According to DFT (PBE), Rb<sub>3</sub>Tl<sub>3</sub>Cr<sub>2</sub>Se<sub>6</sub> (space group P-62m, #189) has a volume of 36 Å³ per atom.